First-principles data

Q: What does r2SCAN meta-GGA give for Pb<sub>3</sub>Zr<sub>5</sub>As (P6<sub>3</sub>/mcm, #193)?
A: The near-Fermi-level density of states (DOS, window half-width ≈ 0.4 eV) is 0.484 states/eV per atom.

Q: What does r2SCAN meta-GGA give for Al<sub>4</sub>InZn<sub>3</sub>Sr<sub>2</sub> (C222, #21)?
A: The near-Fermi-level density of states (DOS, window half-width ≈ 0.4 eV) is 0.303 states/eV per atom.

Task: estimate the HSE06 hybrid DFT result for an In dopant on a Sn site in Sn<sub>2</sub>IrZr<sub>6</sub> (P-62m, #189) (1-in-6 replacement).
Answer: near-Fermi-level density of states (DOS, window half-width ≈ 0.4 eV) 0.729 states/eV per atom

Task: estimate the DFT (PBEsol) result for a neutral native O interstitial in CoRhSrO<sub>6</sub> (P312, #149) (simulation box of 27 atoms).
Answer: near-Fermi-level density of states (DOS, window half-width ≈ 0.4 eV) 0.676 states/eV per atom, spin polarisation near the Fermi level -6.90 %, net spin magnetisation per cell 5.893 μB and max. atomic spin moment m<sub>s</sub> 0.821 μB

Q: What does r2SCAN meta-GGA give for a Cu dopant on a Zn site (3-fold site) in Zn<sub>5</sub>PdSr<sub>2</sub> (P2<sub>1</sub>/m, #11) (1-in-20 replacement)?
A: The near-Fermi-level density of states (DOS, window half-width ≈ 0.4 eV) is 0.440 states/eV per atom.

Q: What does BEEF-vdW give for a Sn dopant on a Co site in Heusler GaCo<sub>2</sub>Fe (1-in-16 replacement)?
A: The near-Fermi-level density of states (DOS, window half-width ≈ 0.4 eV) is 0.551 states/eV per atom, the spin polarisation near the Fermi level is -29.90 %, the net spin magnetisation per cell is 40.82 μB and the max. atomic spin moment m<sub>s</sub> is 2.821 μB.

Task: estimate the HSE06 hybrid DFT result for A15 Nb3Sn (Pm-3n).
Answer: near-Fermi-level density of states (DOS, window half-width ≈ 0.4 eV) 0.868 states/eV per atom

Q: What does HSE06 hybrid DFT give for a neutral vacant Mg site in InRh<sub>2</sub>Mg (P4/mmm, #123) (simulation box of 32 atoms)?
A: The near-Fermi-level density of states (DOS, window half-width ≈ 0.4 eV) is 0.326 states/eV per atom.